DFT results

With PBEsol, we obtain for CsRbPdCuCl6 (space group I-4m2, #119) (remark: doubtful: the cell and its end members may not have kept one structure) an energy of mixing from Cs2PdCuCl6 and Rb2PdCuCl6 in the I4/mmm structure of 1.825 meV/atom.